Calculated properties

crystal	space group	system	method	remark	result
short-circuited HfN(111)/Zn0.67Mg0.33O(0001)/HfN(111) capacitor with a wurtzite film and Hf-terminated electrodes	-	8 cation planes thick, ordered alloy with zigzag chains of the rarer cation, rock-salt HfN strained to fit the film, single domain	HSE06 band edges on the r2SCAN+rVV10 line-up	this method missed its lab check; an interface reacted; carriers spilled into the film in r2SCAN+rVV10, so barriers and fields reflect a pinned band edge, not the interface	conduction-band offset from the electrode Fermi level (P away from the interface) 0.26 eV; EC − EF at the interface that the polarisation points towards -0.63 eV; p-type Schottky barrier with polarisation pointing away from the interface 3.21 eV; φBp at the interface where P points from the film into the electrode 4.09 eV
Si2CN4	Aea2	Cr on Si's site	DD-RSH-CAM	this method missed its lab check on levels	zero-phonon line for electron capture in charge state 0 4.81 eV; relaxation energy for electron capture in charge state 0 1.35 eV; mean energy of the phonons coupled to electron capture by a center of charge 0 108 meV; lower limit of the Huang-Rhys parameter for electron capture at q = 0 12.4; classical CC-diagram barrier to nonradiative electron trapping by a defect of charge 0 2.23 eV; vertical emission energy for radiative electron capture by the 0 state 3.47 eV
Si0.5Ge0.5(100), with OH on each dimer's Si and H on its Ge, on alternate sides of the row	-	band of the O-H stretch of OH bonded to Si (3 modes per cell) at the reacting site before the step O-H* + MoO2Cl2 → O-MoO2Cl* + HCl, 1.2 nm² cell	PBEsol	one random arrangement of the alloy	mean internuclear distance r of the bonds taking part in the stretch 0.973 Å
amorphous HfO2 bearing 6.7 OH groups per square nanometer	-	surface Hf atom (bonded to 6 O, and to Br of the adsorbate; 3.1 Å below the adsorbate-free surface's top heavy atom) beside reacted SiBr4 (split into Br3Si (on O) and Br (on Hf)), coverage 0.84 per nm²	PBEsol ΔSCF on r2SCAN+rVV10 geometries	its lab check passed, but had no case like this; one small patch, and a learned potential made the glass; its calibration, in a metal, may not carry over; other products may be lower; less sure for a transition metal in a compound	EB(Hf 4f7/2) (adsorbate-free surface E_vac = 0, calibrated to one experimental line) 20.68 eV
surface reaction HCOOH* → CHOH* + O* over Ir(111) in the presence of 1.9 adsorbed acac groups per nm²	-	1.61 nm² cell, acac: acetylacetonate	harmonic transition-state theory on RPBE//rev-vdW-DF2	-	base-10 logarithm of the forward reaction rate constant in s⁻¹ at 200 °C 0.3; base-10 logarithm of the forward reaction rate constant in s⁻¹ at 300 °C 2.2; base-10 logarithm of the forward reaction rate constant in s⁻¹ at 400 °C 3.6; log10 kb (s⁻¹ per site, unit coverages) at 300 °C 6.3
Ru(acac)2(CO)2* → Ru(acac)(CO)2* + acac* on Ru(0001) with 5.7 NH nm⁻² preadsorbed	-	1.59 nm² cell, acac: acetylacetonate	optB88-vdW//rev-vdW-DF2	the same calculation in rev-vdW-DF2 missed its lab check on clean surfaces' barriers; DFT didn't follow the whole path	reaction barrier measured from the adsorbed reactant 0.82 eV
adsorbate-free GaAs(001) with the c(4×4)α structure	-	reaction P2(g) → P2* (adsorption of a growth species), 1.28 nm² cell	r2SCAN+rVV10	not checked against measurements	energy of adsorption (negative when energetically favourable) -1.22 eV
monoclinic ZrO2(001) hydroxylated to 7.5 bridged OH groups/nm²	-	C atom (in C9H21O3Ti; bonded to 3 H and C; one of 6 alike) of the adsorbed product of the step O-H* + Ti(OiPr)4 → O-Ti(OiPr)3* + iPrOH, coverage 0.93 per nm²	r2SCAN ΔSCF on r2SCAN+rVV10 geometries	not checked against measurements; the product may have lower forms	core-level C 1s binding-energy shift (relative to C bonded to 3 H and C in gaseous Ti(OiPr)4) -0.45 eV; initial-state part of the C 1s shift (relative to C bonded to 3 H and C in gaseous Ti(OiPr)4) 0.53 eV; final-state (screening) part of the C 1s shift (relative to C bonded to 3 H and C in gaseous Ti(OiPr)4) -0.98 eV
AlF3 (bulk)	R-3c	etch reaction AlF3(s) + iPrOH(g) → AlF2(OiPr)(g) + HF(g)	HSE06-D3(BJ)//r2SCAN+rVV10	only r2SCAN+rVV10 has a lab check's verdict	overall reaction energy, normalised to the number of atoms removed 3.57 eV
pristine Pd(111)	-	O atom (bonded to C, and to Pd of the surface; accepting an H bond from O) of intact adsorbed hexafluoroacetylacetone (enol), coverage 0.95 per nm²	PBEsol ΔSCF on r2SCAN+rVV10 geometries	not checked against measurements	core-level O 1s binding-energy shift (relative to O bonded to C in gaseous Hhfac, after adding the adsorbate-free surface's work function) -3.14 eV
Re diffusion in Mo (bulk)	-	-	RPBE	the same calculation in r2SCAN missed its lab check	energy difference between substitutional Re and the most stable state of Re there 0.00 eV; energy of the Re_Mo–V_Mo pair relative to the most stable Re state there 2.61 eV
PtAl2	#225	substitutional Be on the Al site (Be_{Al})	r2SCAN	not checked against measurements	solution energy of Be relative to bulk Be and bulk Al 1.29 eV
amorphous-phase TiO2	-	reaction Ti-O + HBr → Ti-Br + H-O of one molecule with one Ti-O bond, at one 1.77 Å bond picked as typical, with the attacked Ti bonded to 6 O, and the leaving O to 2 Ti at an angle of 155° to the bond	r2SCAN+rVV10	a learned potential made the glass; the molecule splits at another bond first; the attacked bond doesn't fully break	theoretical supercell band gap at Γ in the product state 2.13 eV
reaction Al(MeCp)Cl* → AlCl* + (MeCp)* on Al-terminated D023-ZrAl3(110)	-	-	r2SCAN+rVV10//rev-vdW-DF2	this method puts whole depositions too far uphill	reaction energy at infinite separation of the adsorbed species 0.22 eV
Si	Fd-3m	cleavage through a sheet of Ge on Si sites in the (111) plane, 7.8 Ge per nm² or 1 per primitive cell of the plane, neutral cell, cut between atomic planes 2.36 Å apart, with Ge in the crystal before cleaving	r2SCAN	-	partial charge on germanium from Bader analysis -0.41 e; shortest germanium-silicon distance 2.371 Å; sheet-normal dilatation 0.08 Å
polar orthorhombic (Pca21) HfO2 with Y on 6.25% of the cation sites and V on 6.25% of the cation sites	-	stress-free, one quasi-random Hf28Y2V2O64 cell	r2SCAN+rVV10	-	average Bader charge per Y atom 2.25 e; average Bader charge per Hf atom 2.73 e; average Bader charge per V atom 2.36 e; average Bader charge per O atom -1.34 e
β-Ga2O3	#12	S-C pair (S_{O}–C_{O}), charge 0, on the O site with 3 Ga at 1.84 to 1.94 Å, atom: C with 1 S at 1.78 Å and 3 Ga at 1.93 to 1.98 Å, part of the defect	HSE06 ΔSCF on r2SCAN geometries	such values missed their lab check	C 1s BE shift referenced to the C_i defect with charge +4 -9.44 eV
BAs	#216	Ca replacing B at the coherent twin interface with (111) twin plane, a rotation twin, charge -1	HSE06 on r2SCAN geometries (VASP)	not checked against measurements; a lower structure may be missing; uncertain by about 0.005 eV from the potential step across the fault	dopant segregation energy at the site closest to the fault plane, taken from the side of the polar fault with the lower dopant energy, negative values meaning segregation is favored -0.089 eV; dopant segregation energy at the most favorable site near the fault, taken from the side of the polar fault with the lower dopant energy, negative values meaning segregation is favored -0.586 eV
cubic Y2O3	#206	Zr-Hf pair (Zr_{Y}–Hf_{Y}), charge +1, spin 1/2, on the Y site with 6 O at a mean 2.28 Å and the Y site with 6 O at a mean 2.28 Å, about C1 symmetry, nucleus: Y with 6 O at 2.23 to 2.44 Å, 3.82 Å from the atom with the most spin	HSE06	-	integrated spin magnetization in the atom's Voronoi volume 0.130 electrons; s-projected spin magnetization within the atom's PAW sphere 0.005 electrons; p-orbital spin population in the atom's PAW sphere 0.019 electrons; d-orbital spin population in the atom's PAW sphere 0.058 electrons; f component of the site's PAW-sphere spin magnetisation 0.004 electrons
bare Al(111) surface	-	band of the symmetric Al-Si stretch of Si bonded to three Al and two C (mixed with the motion of the slab's own bonds; one mode per cell) at the reacting site after the step SiMe3* → SiMe2* + Me* (earlier: SiMe3(NMe2) dissociates at its bond to NMe2), 1.1 nm² cell	rev-vdW-DF2	not checked against measurements; the product may have lower forms	infrared intensity per cell for polarization perpendicular to the surface 0.1 km/mol
gas-phase reaction of Ir(CH2CHCH2)(CO)2 with CH3OH giving the oxidative-addition product IrH(CH2CHCH2)(CH3O)(CO)2	-	-	CCSD(T)//ωB97X-D3(BJ)	the same calculation in ωB97M-V missed its lab check on transition metals' reaction enthalpies	enthalpy of reaction at 298 K 14.3 kJ mol⁻¹
InGaZnO4	#10	Zn-Li pair (Zn_{Ga}–Li_{Zn}), Ga and Zn ordered in rows, charge +1, spin 3/2, about C1 symmetry, nucleus: Zn with 5 O at 1.94 to 2.20 Å, part of the defect, 5.18 Å from the atom with the most spin	DD-PBE0 on HSE06 geometries	the isotropic part lacks core polarization	⁶⁷Zn isotropic hyperfine interaction A_iso -8.59 MHz; b(⁶⁷Zn) (hyperfine convention A∥ = a + 2b) 0.25 MHz
α-cristobalite SiO2(101) with 4.9 Si-H groups per nm²	-	O atom (in HO2; bonded to H and O; donating an H bond to O) of reacted O3 (split into OH (with H from the slab, on Si) and HO2 (with H from the slab, on Si)), coverage 0.61 per nm²	HSE06 ΔSCF on r2SCAN+rVV10 geometries	its lab check passed, but had no case like this; other products may be lower; less sure, as electrons probably drifted into a level that the hole pulls down	EB(O 1s) (adsorbate-free surface E_vac = 0, calibrated to one experimental line) 539.40 eV; O 1s BE shift from the substrate signal 1.77 eV
gas-phase ligand exchange between SnCl4 and Ga(CH3)3 to form Sn(CH3)Cl3 and Ga(CH3)2Cl	-	-	ωB97X-D3(BJ)	-	ΔS_rxn at 298 K and 1 bar 16.2 J/(mol K); ΔZPE of reaction 3.9 kJ mol⁻¹